Compound, Symmetry, Case, Functional, Remark, Result
Be1 S2 Sn1, "Cm, No. 8", "2D slab, 3 layers", PBE+D3(BJ), -, calculated minimum direct band gap 2.264 eV
N2 V1 W1, "Imm2, No. 44", "(100) surface, 8.5 Å film", PBE, -, γ_surf 2.5 J/m2
Ir1 Na4 O4, "I4/m, No. 87", "(001) surface, 4.7 Å film", PW91, -, E_vac − EF 2.9 eV
Fe2Ni, -, "(10-10) film, about 10 Å thick ({211} on the underlying cubic axes), with Ru for the outermost Fe", LDA, -, mean nearest-neighbour (NN) spacing 2.346 Å; thickness between the outermost atoms 9.152 Å; minimum distance d_min from a substitution site to any atom in the rest of the slab 2.313 Å
rock salt InN, "Fm3̄m, No. 225", -, PBEsol, -, a-axis length 4.640 Å
Co1 Na2 O4 Sn1, "C2/m, No. 12", "V_Sn (q = 0) defect, 32-atom cell", PBE, -, total magnetization of the cell 16 μ_B; largest on-site spin moment 2.693 μ_B
Ni1 Pd1 Si2, "Pmn2₁, No. 31", "(100) surface, 5.1 Å film", PET-OMat-S (machine-learned potential), -, γ_surf 1.3 J/m2
Al1 As4 Ga2 In1, "P4̄2m, No. 111", -, PBE, -, calculated bandgap energy 0.2 eV
Bi3 Cl4 O4 Y1, -, 2D slab, PBEsol, doubtful, conduction band minimum below the vacuum level 4.1 eV
SrCu2O3, Cmmm, "neutral O vacancy (6-fold site), 36-atom cell", r2SCAN, -, DOS within ~0.4 eV of EF 0.321 states/eV per atom
B2 SiRu, -, "V_Si (q = 0) defect, 32-atom cell", PBE, -, DOS within ~0.4 eV of EF 0.277 states/eV per atom
Ag1 Al3, "C2/m, No. 12", -, PET-OMAD-S (machine-learned potential), -, E_form 0.0 eV/atom
Na2 Te1, "Pnma, No. 62", "(010) surface, 9.6 Å film", MACE-MPA-0 (machine-learned potential), -, γ_surf 0.3 J/m2
Ta3Nb2C5, C2/m, "Hf substituting for Ta (site 2 of 2), 11.1% Hf", revTPSS, -, DOS within ~0.4 eV of EF 0.331 states/eV per atom
Bi3 Sb1 Se1 Te5, "Cm, No. 8", "(010) surface, 6.5 Å film", PBEsol, -, mean nearest-neighbour (NN) spacing 2.837 Å; z_max − z_min of the slab's atomic positions 5.870 Å; shortest interatomic distance 2.543 Å
Al4 As1 P2 Sb1, "Pmm2, No. 25", -, PBE, -, incompressibility 68 GPa